First-principles data

With spline MEAM (force field), we obtain for hexagonal diamond Si in P6_3/mmc (-1% equibiaxial strain in (11-20)) a minimum optical phonon frequency ω_min at the Γ point (imaginary modes negative) of 119.7 cm⁻¹. With rMGGAC, we obtain for MgCdZn3Te5 in R3m a me* of 0.18 m0. Calculations on In3As2 in R-3m with vdW-DF3-opt2 yield an electronic density of states near the Fermi level (within about 0.2 eV) of 0.373 states/eV per atom. With PET-OMAD-S (machine-learned potential), we obtain for CaLaAsSe in R3m an average volume per atom of 27.5 A^3/atom. Calculations on NaLiGa2S4 in I-4 with GAM yield a formation energy of -0.90 eV atom⁻¹. With r²SCAN, we obtain for AgCu5 in R32 a theoretical density of 9.435 g/cm3, a mean distance to the closest neighbouring atom of 2.566 Å, a lattice constant a of 4.505 Å, a lattice constant c of 12.78 Å and a mean distance d_avg of the 12 nearest atoms from the Ag site of 2.610 Å. Calculations on LaAu2Zn3 in P6/mmm (lattice parameters set to LaRh2Zn3 values) with r²SCAN yield an electrical resistivity at 300 K of 26.2 uOhm cm. Calculations on Ta3Rh5 in Cmmm (+1.6% equibiaxial strain in (001)) with LDA yield an electronic density of states near the Fermi level (within about 0.2 eV) of 0.794 states/eV per atom. With PBEsol, we obtain for YCuGa5 in P4/mmm a formation energy of -0.36 eV atom⁻¹. Calculations on Li4AgAu3S4 in C2/m with SevenNet-l3i5 (machine-learned potential) yield a minimum optical phonon frequency ω_min at the Γ point (imaginary modes negative) of 17.77 cm⁻¹. Calculations on Pb2AlNbO6 in Fm-3m with SevenNet-0 (machine-learned potential) (remark: without LO-TO splitting) yield a highest phonon wavenumber at q = 0 (without LO–TO splitting) of 779 cm⁻¹. Calculations on HfPbO4 in Cmmm with r²SCAN yield a B0 of 185 GPa. With r2SCAN+rVV10, we obtain for TaPd2Ni in P4/mmm (-3.6% equibiaxial strain in (001)) an electronic density of states near the Fermi level (within about 0.2 eV) of 1.270 states/eV per atom, an average Fermi velocity of 1.963 10⁵ m/s, an electron spin polarization in an energy window around EF of 43.15 %, a maximum local spin moment of 0.259 μ_B, a strain-induced change in total energy of 43.41 meV atom⁻¹ and an avg. in-plane stress (+ = tension) of -14.24 GPa. With r²SCAN, we obtain for Ba2NbO4 in I4/mmm (remark: without LO-TO splitting) a highest phonon wavenumber at q = 0 (without LO–TO splitting) of 519 cm⁻¹. With r²SCAN, we obtain for Cd6TeSe5 in P31m a theoretical density of 5.546 g/cm3, a mean distance to the closest neighbouring atom of 2.670 Å, a lattice constant a of 7.599 Å, a lattice constant c of 7.165 Å, an average bond length from Se to its 4 closest atoms of 2.662 Å and an average bond length from Te to its 4 closest atoms of 2.818 Å. With HSE06, we obtain for Al4NSb3 in I-42m (+3% axial strain in the [110] direction) a calculated min. direct gap of 0.821 eV, a strain-induced change in total energy of 6.458 meV atom⁻¹ and a uniaxial stress (tension positive) of 2.973 GPa. Calculations on antiperovskite La3AlC with PET-OMat-S (machine-learned potential) yield a minimum optical phonon frequency ω_min at the Γ point (imaginary modes negative) of -135.2 cm⁻¹. Calculations on HfMo3C2N2 in P-3m1 (lattice parameters set to NbMo3C2N2 values) with PBEsol yield an electrical resistivity at 300 K of 51.5 uOhm cm. Calculations on Ag3As in Pmmn with HSE12 yield an electronic density of states near the Fermi level (within about 0.2 eV) of 0.112 states/eV per atom. Calculations on Pb3Zn2Te5 in I-4m2 with HSE06 (remark: without LO-TO splitting) yield a highest phonon wavenumber at q = 0 (without LO–TO splitting) of 169 cm⁻¹. With HSE06, we obtain for Zr4GaN3 in Pm-3m a B0 of 199 GPa. With MACE-MPA-0 (machine-learned potential), we obtain for Ti5Pd in Cmmm a formation energy of -0.19 eV atom⁻¹. Calculations on BaSrCu2P2 in P-3m1 with r²SCAN yield a minimum optical phonon frequency ω_min at the Γ point (imaginary modes negative) of 82.86 cm⁻¹. With GLLB-SC, we obtain for MgPbPAs in I2_12_12_1 a me* of 0.07 m0.